Computed values

AlAuV₂ (I4/mmm, no. 139), lattice fixed to that of Ta₂AuAl by rSCAN -> electronic density of states near the Fermi level (within about 0.2 eV) 0.903 states/eV per atom, mean Fermi speed 2.754 10⁵ m/s